Computed values

W$_4$S$_5$Se$_3$ (No. 156)
functional: DFT (PBE)
hole conductivity effective mass (directional harmonic mean): 0.941 m_0

copper bismuth gallium oxide Cu$_2$BiGaO$_4$ (No. 164)
functional: DFT (PBEsol)
lowest optical phonon frequency at Γ (imaginary shown as negative): 30.41 cm^-1

Sc2CO (R-3m)
functional: DFT (PBEsol)
average volume per atom: 11.7 Å^3/atom

Cu2NiSn (Fm-3m)
functional: DFT (PBEsol)
unit-cell parameter a: 5.978 Å
volumetric mass density: 9.468 g/cc
mean NN distance: 2.589 Å
experiment: a = 5.92 Å (Cu2AlMn type (L21))

GeSi$_4$C$_5$ (No. 156)
functional: DFT (PBEsol)
heat of formation: -0.13 eV/atom

cobalt platinum silicide Co$_3$PtSi$_4$ (No. 146), +1.2% shear strain between [0001] and [1-100]
functional: GFN1-xTB (tight binding)
E$_{strained}$ − E$_{unstrained}$: 0.338 meV/atom
τ: 0.695 GPa

LaH2F (P6/mmm), +2% uniaxial strain along [11-20], other dimensions held
functional: DFT (PBEsol)
lowest optical phonon frequency at Γ (imaginary shown as negative): 53.68 cm^-1
average ε$_∞$: 3.987

Al$_3$As$_2$Sb (No. 119)
functional: r²SCAN+D3(BJ)
calculated E$_g$ (direct): 1.623 eV

yttrium gallium indium nitride YGaInN$_3$ (No. 156)
functional: DFT (PBEsol)
average volume per atom: 12.1 Å^3/atom

Zn3TeO6 (R3)
functional: DFT (LDA)
CBM effective mass: 0.22 m_0

Cu6NBr3 (Fm-3m)
functional: PET-OMat-S (machine-learned potential)
average volume per atom: 17.5 Å^3/atom

W$_3$Ru intermetallic (No. 10), +2.4% shear strain between [010] and [100]
functional: DFT (PBEsol)
calculated band gap: 0.00 eV